Computed values

At the DFT-r2SCAN level, Sc3IrIn3Si2 in P-62m shows a modulus of the iridium nuclear quadrupole coupling e²Qq/h of 101 MHz and a highest Ir NQR frequency of 50.3 MHz.

At the DFT-r2SCAN level, BaB<sub>12</sub>H<sub>12</sub> in P31c, trigonal (T = 300 K) shows a κ<sub>ph</sub> of 1.5 W m-1 K-1, a κ<sub>L</sub> (isotopically pure) of 1.5 W m-1 K-1, a lattice thermal conductivity at a grain size of 100 nm of 1.2 W m-1 K-1 and a lattice thermal diffusivity (D<sub>lat</sub>) of 1.1 mm²/s.

According to HSE06 + SOC, electrons in CaPtO3 in Cmcm has a maximum S²σ/τ at 300 K of 26 ×10¹⁰ W/(m K² s), a maximum S²σ/τ at 600 K of 58 ×10¹⁰ W/(m K² s) and a maximum S²σ/τ at 900 K of 78 ×10¹⁰ W/(m K² s).

At the DFT-r2SCAN level, MoCrCo<sub>2</sub> in Fm-3m, cubic shows a spin-wave stiffness coefficient of 344 meV Å² and an exchange stiffness coefficient of 16 pJ/m.

At the r2SCAN with HSE06 band edges level, manganese replacing scandium in delafossite AgScO<sub>2</sub> in R-3m, rhombohedral (at the chemical potentials of the host's decomposition phases) shows an E<sub>form</sub> (E<sub>F</sub> at midgap) of 0.86 eV.

According to DFT-r2SCAN, Nb<sub>3</sub>GaC<sub>2</sub> in P6<sub>3</sub>/mmc, hexagonal has a ħω of the lowest plasmon of 18.48 eV and a spectral width of the hyperbolic regime of 0.00 eV.

According to r2SCAN + SOC, conduction electrons in tetradymite-type Bi<sub>2</sub>Te<sub>2</sub>Se in R-3m, rhombohedral (remark: The undoped crystal's own electrons and holes change the coefficient by 10 μV/K or more up to 10¹⁸ per cm³ at 300 K, up to 10¹⁹ at 600 K and up to 10²⁰ at 900 K, and the second set's often at heavier doping and lower temperature too. Those values hang on the gap, and on giving electrons and holes the same relaxation time. r2SCAN usually makes a gap too narrow. HSE06 gives these bands a gap of 0.27 eV) has an absolute Seebeck coefficient S(T = 900 K) at doping level N = 1e+18 cm⁻³ of -16 uV/K.

At the DFT-r2SCAN level, Pt4Sn in I4/m shows an EFG tensor eigenvalue V<sub>zz</sub> for Pt of 7.88 ×10²¹ V/m² and an EFG asymmetry parameter η at the Pt site of 0.94.

At the r2SCAN+rVV10 level, KHg<sub>2</sub>ScCl<sub>8</sub> in P-1, triclinic shows an EFG tensor eigenvalue V<sub>zz</sub> for Hg of -44.5 ×10²¹ V/m² and an EFG asymmetry parameter η at the Hg site of 0.35.

At the r2SCAN + SOC level, Nb3Fe8Rh in P3m1 shows an orbital magnetic moment of rhodium with spins along c of 0.078 Bohr magnetons.

According to r2SCAN with HSE06 band edges, interstitial nitrogen in Ca<sub>6</sub>GaN<sub>5</sub> in P6<sub>3</sub>/mcm, hexagonal (remark: further charges may be stable) has a (3+/2+) level relative to the valence band maximum of 0.08 eV.

At the r2SCAN+rVV10 level, the 193Ir Mössbauer spectrum of Rb2IrCl4F2 in C2/m shows a quadrupole splitting (QS) at the Ir site of -6.27 mm/s, an EFG tensor eigenvalue V<sub>zz</sub> for Ir of -40.5 ×10²¹ V/m² and an EFG asymmetry parameter η at the Ir site of 0.15.

At the DFT-r2SCAN level, Rb<sub>3</sub>AuH<sub>6</sub> in I4/mmm, tetragonal shows an EFG tensor eigenvalue V<sub>zz</sub> for Au of 82.2 ×10²¹ V/m², an EFG asymmetry parameter η at the Au site of 0.00, a modulus of the gold nuclear quadrupole coupling e²Qq/h of 1087 MHz and a highest Au NQR frequency of 543 MHz.

At the DFT-r2SCAN level, SrAuIn<sub>6</sub> in P4/mmm, tetragonal shows a modulus of the gold nuclear quadrupole coupling e²Qq/h of 54.6 MHz and a highest Au NQR frequency of 27.3 MHz.

According to DFT-r2SCAN, the 193Ir Mössbauer spectrum of FeTiIrO6 in P-31c has a quadrupole splitting (QS) at the Ir site of 1.25 mm/s, an EFG tensor eigenvalue V<sub>zz</sub> for Ir of 8.09 ×10²¹ V/m² and an EFG asymmetry parameter η at the Ir site of 0.00.

At the r2SCAN + SOC level, BiFeF<sub>6</sub> in R-3, rhombohedral shows an orbital contribution to the Fe magnetic moment with spins oriented along [−0.18 1 0.04] of 0.012 Bohr magnetons and an orbital contribution to the Fe magnetic moment with spins oriented along [1 0.66 −0.15] of 0.012 Bohr magnetons.

According to r2SCAN+rVV10, the 197Au Mössbauer spectrum of K8AuI4Br3 in R-3m has a quadrupole splitting (QS) at the Au site of -0.25 mm/s, an EFG tensor eigenvalue V<sub>zz</sub> for Au of -2.36 ×10²¹ V/m² and an EFG asymmetry parameter η at the Au site of 0.00.

At the DFT-r2SCAN level, Sc5Ir2In4 in Pbam shows an EFG tensor eigenvalue V<sub>zz</sub> for Ir of 24.1 ×10²¹ V/m², an EFG asymmetry parameter η at the Ir site of 0.61, a modulus of the iridium nuclear quadrupole coupling e²Qq/h of 476 MHz and a highest Ir NQR frequency of 252 MHz.

At the r2SCAN+rVV10 level, Y<sub>6</sub>WBi<sub>2</sub> in P-62m, hexagonal shows a universal anisotropy index (5G_V/G<sub>R</sub> + K<sub>V</sub>/K<sub>R</sub> − 6) of 0.22.

According to DFT-r2SCAN, the 193Ir Mössbauer resonance in Y<sub>3</sub>IrPd<sub>2</sub>In<sub>3</sub> in P-62m, hexagonal has a quadrupole splitting (QS) at the Ir site of 1.94 mm/s, an EFG tensor eigenvalue V<sub>zz</sub> for Ir of 12.6 ×10²¹ V/m² and an EFG asymmetry parameter η at the Ir site of 0.00.

At the HSE06 + SOC level, positive charge carriers (holes) in Cu<sub>2</sub>HgGeTe<sub>2</sub>S<sub>2</sub> in Fmm2, orthorhombic shows a maximum S²σ/τ at 300 K of 15 ×10¹⁰ W/(m K² s), a maximum S²σ/τ at 600 K of 39 ×10¹⁰ W/(m K² s) and a maximum S²σ/τ at 900 K of 59 ×10¹⁰ W/(m K² s).

According to r2SCAN+rVV10 shifted to the HSE06 gap, GeHSe in Immm has an α<sub>dir</sub>(589 nm) of 58 per μm.

According to r2SCAN+rVV10, La<sub>4</sub>IrPtSe<sub>2</sub> in P2/m, monoclinic has an EFG tensor eigenvalue V<sub>zz</sub> for Ir of -9.53 ×10²¹ V/m², an EFG asymmetry parameter η at the Ir site of 0.56, a modulus of the iridium nuclear quadrupole coupling e²Qq/h of 188 MHz and a highest Ir NQR frequency of 98.8 MHz.

At the r2SCAN with HSE06 band edges level, O on F's site in orthorhombic BaF2 in Pnma (site 4c at 0.36 0.25 0.43, in the growth that favours it most) shows an E<sub>form</sub> (E<sub>F</sub> at midgap) of 0.84 eV.